When gaseous AsH2(OEt) (name: ethoxyarsine) is calculated with CCSD(T)//ωB97X-D3(BJ) (remark: not checked against measurements; the ion is at best metastable), the AEA is -0.39 eV and the negative-ion vertical detachment energy is 0.72 eV. When gaseous WO2H (name: hydridodioxotungsten) is calculated with PBE0-D3(BJ)//ωB97X-D3(BJ) (remark: not checked against measurements; a ground state's spin is unsure), the AEA is 2.05 eV and the negative-ion vertical detachment energy is 2.50 eV. When gaseous MnI2 (name: manganese diiodide) is calculated with B2GP-PLYP-D3(BJ)//ωB97X-D3(BJ) (remark: not checked against measurements; spin-contaminated), the AEA is 1.45 eV. When gaseous SiHFClBr (name: bromochlorofluorosilane) is calculated with PBE0-D3(BJ)//ωB97X-D3(BJ) (remark: not checked against measurements), the AEA is 0.62 eV and the negative-ion vertical detachment energy is 2.71 eV. When gaseous WSF (name: fluorosulfidotungsten) is calculated with r2SCAN-D4//ωB97X-D3(BJ) (remark: not checked against measurements; a ground state's spin is unsure), the AEA is 1.59 eV and the negative-ion vertical detachment energy is 1.69 eV. When gaseous Ir(CO)(OH2) (name: aqua(carbonyl)iridium) is calculated with ωB97M-V//ωB97X-D3(BJ) (remark: not checked against measurements), the AEA is 0.62 eV. When gaseous BHMeCl (name: chloro(methyl)borane) is calculated with ωB97M-V//ωB97X-D3(BJ) (remark: not checked against measurements; the ion is at best metastable), the AEA is -0.31 eV and the negative-ion vertical detachment energy is 0.40 eV. We ran B2GP-PLYP-D3(BJ)//ωB97X-D3(BJ) on gaseous CF3OCHF2 (name: difluoromethyl trifluoromethyl ether) (remark: not checked against measurements) and found that its adiabatic electron affinity for forming the anion as weakly bound fragments is 0.58 eV and its vertical electron detachment energy of the weakly bound anionic fragment complex is 5.83 eV. We ran B2GP-PLYP-D3(BJ)//ωB97X-D3(BJ) on gaseous AlMe2(OSiMe3) (name: dimethyl(trimethylsiloxo)aluminium) (remark: not checked against measurements; the ion is at best metastable) and found that its AEA is -0.03 eV and its negative-ion vertical detachment energy is 0.87 eV. We ran r2SCAN-D4//ωB97X-D3(BJ) on gaseous BCl2(NH2) (name: aminodichloroborane) (remark: not checked against measurements; the ion is at best metastable; a dipole-bound anion wouldn't show in this basis) and found that its AEA is -0.49 eV. When gaseous RuH3 (name: ruthenium trihydride) is calculated with ωB97M-V//ωB97X-D3(BJ) (remark: not checked against measurements; a ground state's spin is unsure), the AEA is 1.04 eV and the negative-ion vertical detachment energy is 1.02 eV. We ran PBE0-D3(BJ)//ωB97X-D3(BJ) on gaseous CH2FI (name: fluoroiodomethane) (remark: not checked against measurements) and found that its adiabatic electron affinity for forming the anion as weakly bound fragments is 0.99 eV. When gaseous CHCl=CHCl (name: (Z)-1,2-dichloroethylene) is calculated with r2SCAN-D4//ωB97X-D3(BJ) (remark: not checked against measurements), the AEA (highly stretched anion) is 0.32 eV and the vertical detachment energy (VDE) of the highly stretched anion is 2.72 eV. We ran ωB97M-V//ωB97X-D3(BJ) on gaseous SnMe2(SiMe3) (name: dimethyl(trimethylsilyl)tin) (remark: not checked against measurements) and found that its AEA is 1.63 eV. We ran B2GP-PLYP-D3(BJ)//ωB97X-D3(BJ) on gaseous SiHMeCl (name: chlorohydrido(methyl)silicon) and found that its AEA is 1.54 eV. We ran CCSD(T)//ωB97X-D3(BJ) on gaseous SiFBr3 (name: tribromofluorosilane) (remark: not checked against measurements) and found that its AEA is 1.00 eV and its negative-ion vertical detachment energy is 2.76 eV.